crystal	space group	case	functional	remark	result
Cu4 Ni1 Pd1	P4/mmm, no. 123	(101)-oriented surface, film thickness 10.2 Å	r²SCAN	-	theoretical band-gap energy 0.0 eV
ordered Zn₀.₂Cd₀.₈S₀.₄Te₀.₆	Cm, no. 8	-	HSE06	-	theoretical density 5.392 g/cm^3; mean nearest-neighbor separation 2.600 Å; cell length a 23.05 Å; lattice constant b 4.359 Å; c lattice constant 6.108 Å; angle between the a and c axes of the conventional cell 105.1 deg
Y2Pt2Bi	P4/mbm	(100) surface, 7.9 Å film	HSE03+SOC	doubtful	D(E) averaged from about 0.2 eV below to about 0.2 eV above EF 0.363 states/eV per atom
HfZr3S8	P2/m	sheet, 2 layers	rev-vdW-DF2	-	valence band maximum below the vacuum level 6.6 eV
CaRuO₃ (calcium ruthenium trioxide)	R-3c, no. 167	(11-20)-oriented surface, film thickness 5.5 Å	r²SCAN	doubtful: the cell isn't fully relaxed	γ_surf 1.4 J/m2
Ba2PtAuAl4	Amm2	(010) surface, 4.3 Å film	r²SCAN	-	D(E) averaged from about 0.2 eV below to about 0.2 eV above EF 0.576 states/eV per atom
LaPtGa2	-	(001) film, about 9 Å thick (on the ordered crystal's own axes), with Al for the outermost Ga	HISS	-	D(E) averaged from about 0.2 eV below to about 0.2 eV above EF 0.718 states/eV per atom
As4 La2 Rh3 V1	C222, no. 21	Si_As defect (site 2 of 3), 1-in-12 replacement	r²SCAN	-	cell length a 6.135 Å; lattice constant b 6.136 Å; c lattice constant 10.01 Å; average nearest-neighbor distance at the 4-coordinate dopant site 2.396 Å; per-atom volume change ΔV/V0 -0.576 %
Pd4 Si3 Sr2 Zn1	P-4m2, no. 115	-	HSE06	-	D(E) averaged from about 0.4 eV below to about 0.4 eV above EF 0.414 states/eV per atom
Co3 Fe3 Pt1	I4mm, no. 107	-	r²SCAN	-	theoretical density 10.59 g/cm^3; mean nearest-neighbor separation 2.475 Å
TiMnO4	P21/c	-	DD-RSH-CAM	-	theoretical widest band gap in the vicinity of the Fermi level 2.411 eV; theoretical ε(lowest unoccupied) − ε(highest occupied) 2.411 eV; maximum local spin moment 2.912 μ_B
Ba2 Pd9 Sr1	C2/m, no. 12	v_Pd⁰ defect (site 1 of 3), 36-atom supercell, referenced to the pure elements	HSE06	doubtful: it includes the strain energy of another functional's geometry	defect formation energy 1.3 eV
Ni1 Pt3	I4/mmm, no. 139	(100)-oriented surface, film thickness 5.7 Å	PBEsol	-	mean nearest-neighbor separation 2.629 Å; film thickness t from the outermost nuclear positions 3.731 Å; closest atom–atom distance 2.592 Å
ordered VCl₁.₅Br₁.₅	P-62m, no. 189	-	rev-vdW-DF2	-	D(E) averaged from about 0.4 eV below to about 0.4 eV above EF 0.616 states/eV per atom; spin polarization near the Fermi level 82.75 %; maximum local spin moment 1.866 μ_B
MnGe (manganese monogermanide)	P6/mmm, no. 191	(10-10)-oriented surface, film thickness 7.2 Å	HISS	-	D(E) averaged from about 0.2 eV below to about 0.2 eV above EF 0.363 states/eV per atom; spin polarization near the Fermi level -28.76 %; maximum local spin moment 4.007 μ_B
Al1 Co1 Cu2	-	(11-20)-oriented film, t ≈ 8 Å, outermost Al atoms replaced with Sn	LDA	-	D(E) averaged from about 0.2 eV below to about 0.2 eV above EF 0.796 states/eV per atom; spin polarization near the Fermi level -35.92 %; maximum local spin moment 1.406 μ_B
Cd1 Co3 N1	Pm-3m, no. 221	O_N defect, 1-in-7 replacement	HSE06	doubtful: the cells may be in different spin or electronic states, so their differences needn't come from the stated change	net μ_spin per cell 31.81 μ_B; maximum local spin moment 1.602 μ_B
Ba1 Mg2 Sn2	P4/nmm, no. 129	(100)-oriented surface, film thickness 9.7 Å	PBEsol	-	D(E) averaged from about 0.2 eV below to about 0.2 eV above EF 0.297 states/eV per atom
Fe1 Sc3 Si3	C2/m, no. 12	-	OFR2	-	D(E) averaged from about 0.4 eV below to about 0.4 eV above EF 0.635 states/eV per atom
Ga3AlP3As	Pm	Sn substituting for Al, 1 in 4	r²SCAN	-	theoretical widest band gap in the vicinity of the Fermi level 1.473 eV; theoretical ε(lowest unoccupied) − ε(highest occupied) 0.000 eV
Cu2 La1 Zn4	I4/mmm, no. 139	(101)-oriented surface, film thickness 12.1 Å	PBEsol	-	γ_surf 1.5 J/m2
Au1 C1 Ti3	Cmcm, no. 63	-	r²SCAN	-	cell length a 3.115 Å; lattice constant b 11.10 Å; c lattice constant 8.425 Å
Cu2 Si2 Y1	-	(100)-oriented film, roughly 8 angstroms thick	PBEsol	-	D(E) averaged from about 0.2 eV below to about 0.2 eV above EF 0.444 states/eV per atom
Cl3 Li2 Tl1	-	(010)-oriented film, ~8 Å thick, indexed on the ordered crystal's axes, outermost Tl replaced by Cs	LDA	-	theoretical lowest direct band-gap energy E_dir 4.118 eV